{"compound": "chalcopyrite LiInSe2", "method": "G0W0 with the Wannier-Mott model (from r2SCAN)", "lowest direct excitonic transition energy from G₀W₀ and the Bethe–Salpeter equation [eV]": 3.04}
{"compound": "AlMoO4F", "space_group": "C2/c", "method": "G0W0 with the Bethe-Salpeter equation (from r2SCAN)", "lowest direct excitonic transition energy from G₀W₀ and the Bethe–Salpeter equation [eV]": 4.55, "computed binding energy of the exciton associated with the optical gap [eV]": 2.45}